DFT results

compound; case; functional; remark; net s spin on the atom (in its PAW sphere) [electrons]; net p spin on the atom (in its PAW sphere) [electrons]
InGaZnO4 (amorphous, low density, 4.75 g/cm³); "O atom (neighbours Ga at 1.86 Å (which has 4 O), Ga at 1.87 Å (3 O), Ga at 1.94 Å (4 O); 3.0 Å from the defect) at an O vacancy holding two H (charge +1; as H2; the missing O was bonded to 1 Ga and 2 Zn; nearest metals Ga at 1.8 Å, Zn at 2.6 Å, Zn at 2.8 Å, In at 3.1 Å and Ga at 3.7 Å)"; HSE06 on r²SCAN geometries; "a learned potential made the glass; the structure isn't a minimum in HSE06; this form is never the stable one in HSE06"; 0.005; 0.053